isolated slab with 6 metal-atom layers built from bulk P21/c ZrO₂ in the (-111) orientation, with 2 H2O taken up on each face, doped with 1 Ge for Zr per 44 Å² cell, dopants in the middle layers by PBEsol on r2SCAN+rVV10 geometries (remark: not checked against measurements; sensitive to the arrangement of H) → magnitude of the change in the vacuum-level step ΔE_vac due to doping 0.00 eV
substitutional S on an Mo site at the coincidence interface between tetragonal MoSi₂(110) and Ru(0001), lowest-energy site, 1 solute per 1.24 nm², 7:19 coincidence of surface cells, 4.2° rotation, Ru strained 1.6% and 1.3% by DFT (r2SCAN) (remark: an idealized interface, with no sites tried inside the Ru) → shortest S-Si distance from the solute 2.21 Å, shortest S-Ru distance from the solute 2.53 Å, shortest S-Mo distance from the solute 2.62 Å, Q_Bader(S solute) -1.30 e, sulfur solute atomic volume from Voronoi analysis 14.9 Å^3
clean GaAs(001)-β2(2×4), reaction Sb(CH3)3(g) → Sb(CH3)2* + CH3* (dissociative adsorption) at the two atoms of one dimer (bare As and bare As), the dimer is a top one, 2.55 nm² cell by rev-vdW-DF2//r2SCAN+rVV10 (remark: not checked against measurements; the adsorbed state is at another site) → E_ads before reaction (negative = bound) -0.99 eV
additional sodium atom in the amorphous Ru₈₀P₂₀ matrix, initially placed in the largest voids and relaxed, averaged over sites by DFT (r2SCAN) (remark: a learned potential made the glass) → QB(Na) at the TS of the lowest-Ea hop 0.75 e, VB(Na) at the TS of the lowest-Ea hop 6.5 Å^3, m_Na at the transition state (TS) of the lowest-barrier hop 0 μB, nearest-neighbour distance of Na at the saddle point of the lowest-barrier hop 2.43 Å
Si(111), with one OH on each top Si atom, band of the Si-O stretch of OH bonded to Si (mixed with the bend of OH bonded to Si; motion of the slab's own bonds; 5 modes per cell) at the reacting site after the step O-H* + HfCl4 → O-HfCl3* + HCl, 1.2 nm² cell by DFT-PBEsol (remark: not checked against measurements; an idealized termination; the product may have lower forms) → per-cell infrared absorption intensity for light polarized normal to the surface 120 km/mol
rutile TiO₂ (P4₂/mnm, #136), vanadium-on-Ti substitution, charge 0, spin 1/2, about C2v symmetry, nucleus: V with 6 O at 1.73 to 2.16 Å, part of the defect and with the most spin by r2SCAN on HSE06 geometries (remark: transition-metal guests' couplings missed their lab check; its structure isn't quite that of the measured centre; the orbital term is left out, and may be large) → isotropic hyperfine constant a_iso of vanadium-51 -77.6 MHz, dipolar ⁵¹V hyperfine coupling T (A∥ = a_iso + 2T) -96.5 MHz
product complex of the gas-phase protolysis Pt(MeCp)(CH3)3 + PH3 → Pt(CH3)3(PH2) + MeCpH, singlet; MeCpH: 1-methylcyclopentadiene by ωB97M-V//ωB97X-D3(BJ) (remark: not checked against measurements) → enthalpy relative to the separated reactants at 298 K 45.1 kJ/mol
clean Rh(111), ordered monolayer of the sulfonic acid C4H10O3S (R-SO3H → RSO3* + ½ H2, R = butyl) by rev-vdW-DF2 (remark: this kind of calculation missed its lab check) → most stable coverage by energy per molecule (among 3.22, 4.02 and 4.6) 3.22 molecules/nm²
in-plane diffusion of Ru in the Σ = 7 (321)[-111] symmetric tilt grain boundary of Ir (fcc) by RPBE (remark: the same calculation in r2SCAN missed its lab check) → relative energy of substitutional Ru, referenced to the most stable Ru state there 0.00 eV, E(Ru_Ir + V_Ir pair) − E(most stable Ru state there) 1.33 eV
surface reaction between Al(CH₃)₃* and MoF₅* giving Al(CH₃)₃F* and MoF₄* on molybdenum (110) by r2SCAN+rVV10//rev-vdW-DF2 (remark: the same calculation in rev-vdW-DF2 missed its lab check; only an estimate, as no saddle converged; further bonds break past the saddle) → E_act vs. separately adsorbed reactants 0.91 eV
Ti3SiC2 (P63/mmc), Ir migration by the interstitial mechanism by DFT (r2SCAN) (remark: not checked against measurements) → barrier to migration parallel to the (001) plane 0.64 eV, upper bound on the barrier to 3D long-range migration, Em 9.76 eV, formation energy of the highest transition state for Ir migration, referenced to bulk Ir 0.59 eV
6-coordinate surface site on α-AlF₃(01-12), reaction Al* + 3 F* + HNMe2(g) → Al vacancy + AlF2(NMe2)(g) + HF(g) at a top Al atom (originally bonded to 6 F), surface area of 1.92 nm² per cell by r2SCAN+rVV10 (remark: this method missed its lab check on which materials etch) → ΔE_overall per atom removed 6.65 eV